DFT results

[HSE06] diamond (C), substitutional copper atom (Cu_C), charge +1, spin 1, about C3v symmetry, nucleus: Cu with 7 C at 1.79 to 2.48 Å, part of the defect and with the most spin (remark: transition-metal guests' couplings missed their lab check; the orbital term is left out, and may be large): ⁶³Cu anisotropic hyperfine constant b (A∥ = a + 2b) = -89.5 MHz
[RPBE] Cu (Fm-3m, cubic), under a constant hydrostatic tension of 2 GPa, in tension along [111], other stresses relaxed, stress and strain counted from the hydrostatic state (remark: past the first instability in r2SCAN): σ_true at 12.5% tensile strain = 14.2 GPa, σ_true at 15% tensile strain = 15.5 GPa, σ_true at 17.5% tensile strain = 16.3 GPa, σ_true at 20% tensile strain = 16.7 GPa, σ_true at 22.5% tensile strain = 16.8 GPa, σ_true at 25% tensile strain = 16.5 GPa
[LAK on r2SCAN geometries] low-density non-crystalline InGaZnO4 (mass density 4.75 g/cm³), In atom (bonded to 5 O; 3.90 Å from the defect) at an O vacancy holding one H (charge -1; as H on metal; the missing O was bonded to 2 In and 1 Ga; nearest metals Ga at 1.9 Å, In at 2.0 Å, In at 2.2 Å, Zn at 3.3 Å and Zn at 3.4 Å) (remark: such values missed their lab check, which had only other elements; a learned potential made the glass; the structure isn't a minimum in HSE06; metals trap two of the electrons, and in HSE06 such forms are almost never as stable as charge +1): QCC C_Q for In-115 = -245 MHz
[r2SCAN] SiO2 (P3121, trigonal), α-quartz structure, in shear on (11-20) along [0001], other stresses relaxed (remark: the indices depend on the axes' setting, which may be turned 180° about c from the usual one): shortest Si–O bond length at peak stress among bonds present in the unstrained crystal = 1.6 angstrom, d_max(Si–O) at peak stress over pairs that are neighbors at zero strain = 1.62 angstrom
[HSE06 ΔSCF on r2SCAN+rVV10 geometries] hydroxylated monoclinic HfO2(-111) surface (2.3 terminal OH/nm², 2.3 bridging OH/nm²), C atom (bonded to 2 O, and to O and Hf of the surface) of intact adsorbed CO2, coverage 0.76 per nm² (remark: its lab check passed, but had no case like this; at best metastable, as a reacted form is lower; less sure, as electrons probably drifted into a level that the hole pulls down): C 1s binding energy (referenced to the vacuum level of the adsorbate-free surface, calibrated to one measured line) = 295.11 eV
[r2SCAN+rVV10] single O2 molecule on freestanding monolayer h-BN with a pore formed by removing one N atom and its three neighbors and replacing the 6 edge atoms with O, at the transition state for passing through: harmonic wavenumber ν̃ of the highest-frequency guest mode (rigid membrane) = 1662 cm-1, harmonic frequency of the adsorbate's 2nd highest mode (frozen substrate) = 243 cm-1, harmonic wavenumber ν̃ of the 3rd highest guest mode (rigid sheet) = 235 cm-1, 4th highest harmonic frequency from the guest-only partial Hessian = 209 cm-1, 5th highest harmonic frequency from the guest-only partial Hessian = 204 cm-1
[PBEsol on r2SCAN+rVV10 geometries] perovskite CaZrO3, (111) film at -2% biaxial strain, space group P21/c, pseudocubic axes a ≤ b ≤ c (remark: not checked against measurements): site-averaged aa component of the Ca Born effective charge tensor = 2.33 e, avg. Ca Born effective charge (BEC, bb component) = 2.45 e, average Born effective charge of Ca along the c axis = 2.45 e, site-averaged aa component of the Zr Born effective charge tensor = 5.75 e, avg. Zr Born effective charge (BEC, bb component) = 5.85 e, average Born effective charge of Zr along the c axis = 5.85 e
[ωB97M-V//ωB97X-D3(BJ)] reaction TiF⁺(g) → Ti(g) + F⁺(g) (remark: not checked against measurements; a ground state's spin is unsure): 0 K dissociation energy = 16.35 eV